rigid-ion Morse (force field) gives barium strontium zirconium oxide (BaSrZr₂O₆) (Cmcm) ((001) biaxial strain, ε = +0.8%) a volume per atom of 15 A^3/atom. GGA-PBEsol gives iron palladium (Pm-3m) (remark: not the ground state) a volume per atom of 14 A^3/atom. GGA-PBEsol gives magnesium cadmium fluoride (Mg₃CdF₈) (P2/m) a volume per atom of 12 A^3/atom. MACE-MPA-0 (machine-learned potential) gives RbLiTaNbO₆ (R3m) a volume per atom of 13 A^3/atom.